Computed values

DFT-HSE06 predicts that a substitutional P impurity at the Zn site in wurtzite ZnO (P6₃mc, no. 186) (q = +3) has a P self-force constant along the softest principal axis of 55.2 eV/Å², an on-site force constant of P along the intermediate principal axis of 57.0 eV/Å² and a largest eigenvalue of the on-site force-constant matrix of P of 57.0 eV/Å². DFT-r2SCAN gives a substitutional P impurity at the O site in ZnInGaO₄ (R3m, no. 160) (modeled as an ordered structure, defect of charge -1 at the oxygen site surrounded by 3 Ga and 1 Zn atoms) a P self-force constant along the softest principal axis of 12.7 eV/Å², an on-site force constant of P along the intermediate principal axis of 22.2 eV/Å² and a largest eigenvalue of the on-site force-constant matrix of P of 22.2 eV/Å². DFT-PBEsol gives a substitutional P impurity at the Si site in β-SiC (q = +1) a direction-independent on-site spring constant k of phosphorus of 29.5 eV/Å². DFT-r2SCAN predicts that a substitutional P impurity at the Hf site in monoclinic HfO₂ (charge state +1, P relaxed off-center) has a P self-force constant along the softest principal axis of 43.0 eV/Å², an on-site force constant of P along the intermediate principal axis of 57.0 eV/Å² and a largest eigenvalue of the on-site force-constant matrix of P of 65.4 eV/Å². DFT-PBEsol gives P on Mg's site in MgO (Fm-3m) (charge +1) a P self-force constant along the softest principal axis of 18.8 eV/Å², an on-site force constant of P along the intermediate principal axis of 18.8 eV/Å² and a largest eigenvalue of the on-site force-constant matrix of P of 20.9 eV/Å². DFT-HSE06 predicts that a substitutional P impurity at the Al site in wurtzite AlN (charge state -2, P relaxed off-center) has a P self-force constant along the softest principal axis of 12.5 eV/Å², an on-site force constant of P along the intermediate principal axis of 15.0 eV/Å² and a largest eigenvalue of the on-site force-constant matrix of P of 19.1 eV/Å². DFT-PBEsol gives a substitutional P impurity at the N site in alpha-GaN (neutral charge state) a P self-force constant along the softest principal axis of 20.7 eV/Å², an on-site force constant of P along the intermediate principal axis of 20.7 eV/Å² and a largest eigenvalue of the on-site force-constant matrix of P of 21.1 eV/Å².